Calculated properties

Compound	Space group	Method	Magnetic moment [μB/atom]
CaAgN	P4/mmm	DFT-r2SCAN	0.00